## CoSi$_{2}$ (cobalt silicide), (223) surface plane, structure: fluorite (C1), reconstruction: none, vicinal to: (111), terrace termination: full Si-Co-Si layer, edge termination: second lowest in PBEsol energy at mid-range μ, least coordinated atom: Si (CN 5), composition: stoichiometric
RPBE on rescaled PBEsol geometries results
remark: not checked against measurements
E$_{surf}$: 1.6 J m⁻²

## isolated TiO$_{2}$(101) slab of 4 cation layers cleaved from bulk anatase (I41/amd), 5 adsorbed H$_{2}$O per face in a 2×1 cell (39 Å²)
r²SCAN+rVV10 results
remark: this method missed its lab check
E$_{surf}$ (mean of both faces, relative to the crystal and free H2O at 0 K): -1.0 J m⁻²
ΔE per adsorbed H$_{2}$O with respect to the clean film (negative when adsorption is favored): -0.899 eV

## vacuum-separated HfO$_{2}$ (110) slab containing 16 cation planes and constructed from the non-centrosymmetric orthorhombic structure (space group Pca2_1), polar c axis, bare surfaces
LDA on r²SCAN+rVV10 geometries results
remark: not checked against measurements
E$_{surf}$ (mean of both faces): 1.9 J m⁻²
E − E(bulk monoclinic P21/c): 314.7 meV per cation
energy of the uncleaved crystal above the bulk monoclinic phase (space group P21/c): 48.6 meV per cation
absolute vacuum-level difference between the two surfaces: 0.02 eV

## a free-standing (011) film of 8 cation layers cut from monoclinic (P21/c) Hf0.5Zr0.5O2, Hf and Zr in alternate planes, at +3% biaxial strain, bare
r²SCAN on r²SCAN+rVV10 geometries results
remark: not checked against measurements
E$_{surf}$ (mean of both faces, relative to the equally strained crystal): 1.5 J m⁻²
energy relative to the unstrained bulk monoclinic (P21/c) phase: 523.6 meV per cation
parent-crystal energy at the film's strain, referenced to the bulk monoclinic P21/c phase at zero strain: 46.0 meV per cation
absolute vacuum-level difference between the two surfaces: 0.07 eV

## a free-standing (011) film of 8 cation layers cut from monoclinic (P21/c) ZrO2, with 2 H2O taken up on each face per 38 Å² cell
PBEsol on r²SCAN+rVV10 geometries results
remark: the same calculation in r2SCAN+rVV10 missed its lab check
E$_{surf}$ (mean of both faces, relative to the crystal and free H2O at 0 K): 0.2 J m⁻²
ΔE per adsorbed H$_{2}$O with respect to the clean film (negative when adsorption is favored): -1.580 eV

## hexagonal Ti$_{5}$Si$_{3}$ (titanium silicide) in P6$_{3}$/mcm, (0001) surface plane, outer planes as cut: Ti2/Ti3Si3/Ti2/Ti3Si3 at depths of 0.0/1.3/2.6/3.8 Å
rev-vdW-DF2 results
remark: not checked against measurements
E$_{surf}$ (at mid-range chemical potentials): 2.3 J m⁻²
E$_{surf}$ (Si-poor limit): 2.2 J m⁻²
E$_{surf}$ (Si-rich limit): 2.4 J m⁻²

## unsupported 4-cation-layer slab model of the rutile (P42/mnm) SnO$_{2}$ (100) surface, clean slab
LDA on r²SCAN+rVV10 geometries results
remark: not checked against measurements
E$_{surf}$ (mean of both faces): 1.5 J m⁻²
relative energy with respect to the bulk rutile phase (P42/mnm): 727.7 meV per cation
absolute vacuum-level difference between the two surfaces: 0.00 eV

## hexagonal Ru in P6$_{3}$/mmc, (1 1 $\bar{2}$ 11) facet, off-cut from (0001), not reconstructed
r²SCAN+rVV10 on rescaled PBEsol geometries results
remark: not checked against measurements
E$_{surf}$: 3.6 J m⁻²

## cubic Ir-Al compound IrAl(111) in Pm$\bar{3}$m, outer planes as cut: Al/Ir/Al/Ir at depths of 0.0/0.9/1.7/2.6 Å
rev-vdW-DF2 results
remark: not checked against measurements
E$_{surf}$ (at mid-range chemical potentials): 2.0 J m⁻²
E$_{surf}$ (Al-poor limit): 2.4 J m⁻²
E$_{surf}$ (Al-rich limit): 1.6 J m⁻²

## tetragonal Mo$_{5}$Si$_{3}$ (molybdenum silicide) in I4/mcm, (101) surface plane, outer planes as cut: Mo/Mo/Si/Mo at depths of 0.0/0.7/1.1/1.3 Å, axes: 9.7 × 9.7 × 4.9 Å
r²SCAN+rVV10//rev-vdW-DF2 results
remark: not checked against measurements
E$_{surf}$ (at mid-range chemical potentials): 3.0 J m⁻²

## hexagonal W-Al compound WAl$_{5}$(10$\bar{1}$2) in P6$_{3}$22, outer planes as cut: AlW/Al2/AlW/Al2 at depths of 0.0/0.5/1.0/1.5 Å
optB88-vdW//rev-vdW-DF2 results
remark: not checked against measurements
E$_{surf}$ (at mid-range chemical potentials): 2.2 J m⁻²

## a free-standing (01-12) film of 8 cation layers cut from α (corundum, R-3c) Al2O3, indexed on a 4.8 × 4.8 × 13.0 Å cell, with 1 HF taken up on each face per 24 Å² cell
r²SCAN on r²SCAN+rVV10 geometries results
remark: not checked against measurements
E$_{surf}$ (mean of both faces, relative to the crystal and free HF at 0 K): 0.5 J m⁻²
formation energy from bulk corundum (α, R$\bar{3}$c) and free HF molecules at 0 K: 94.0 meV per cation
ΔE per adsorbed HF with respect to the clean film (negative when adsorption is favored): -2.212 eV

## orthorhombic NiSi (nickel silicide) in Pnma, (101) surface plane, outer planes as cut: Si/Si/Ni2/Ni at depths of 0.0/0.6/0.8/2.2 Å, axes: 5.2 × 3.4 × 5.6 Å
RPBE//rev-vdW-DF2 results
remark: not checked against measurements
E$_{surf}$: 1.6 J m⁻²

## cubic Mo in Im$\bar{3}$m, (3 3 $\bar{2}$) facet, off-cut from (110), not reconstructed
RPBE on rescaled PBEsol geometries results
remark: not checked against measurements
E$_{surf}$: 2.8 J m⁻²

## tetragonal Al-Ti compound Al$_{3}$Ti(001) in I4/mmm, outer planes as cut: Al2/AlTi/Al2/AlTi at depths of 0.0/2.2/4.3/6.5 Å, axes: 3.8 × 3.8 × 8.6 Å
rev-vdW-DF2 results
remark: not checked against measurements
E$_{surf}$ (at mid-range chemical potentials): 1.5 J m⁻²
E$_{surf}$ (Al-poor limit): 1.7 J m⁻²
E$_{surf}$ (Al-rich limit): 1.3 J m⁻²